r2SCAN+rVV10 run on pristine Pt(111), Pt atom (in C9H15Pt; bonded to 8 C) of the adsorbed product of the step Pt(MeCp)Me3 → C9H15Pt* + H* (Pt(MeCp)Me3 dissociates at a C-H bond of the ring's methyl), surface coverage 0.94 nm⁻² (remark: the program warned about the relaxation's electronic state; the product may have lower forms) finished: shortest bond length Pt-C = 2.05 Å, longest bond length Pt-C = 2.49 Å, height above the adsorbate-free surface's top heavy atom = 4.5 Å